Task: estimate the HSE06 ΔSCF on r2SCAN+rVV10 geometries result for an N atom (bonded to 3 Si) of intact adsorbed trisilylamine on surface-fluorinated (-111)-oriented monoclinic HfO2 (fluorine areal density 18.3 nm⁻²) (surface concentration Γ = 0.76 nm⁻²) (remark: not checked against measurements; the surface is metastable, as it has a lower form; a bond of the surface opens).
Answer: shift in N 1s core ionisation energy relative to nitrogen attached to 3 Si in SiH3(NSi2H6) gas -0.14 eV